Computed values

| formula | space group | system | method | result |
|---|---|---|---|---|
| GaSb | P3m1 | Ge substituting for Ga, 1 in 18 | PET-OMAD-S (machine-learned potential) | substitution energy 0.56 eV |
| CsCl-type LaZn | - | Zn-site In, 1 out of 16 | DFT-PBEsol | substitution energy -0.42 eV |
| Ru2GeSi | P21 | (100) surface, 4.8 Å film | PET-OMat-S (machine-learned potential) | surface energy 1.72 J/m² |
| GeSi5 | I-4m2 | (100) surface, 7.8 Å film, hydrogen-capped | DFT-PBEsol | electron affinity 3.58 eV |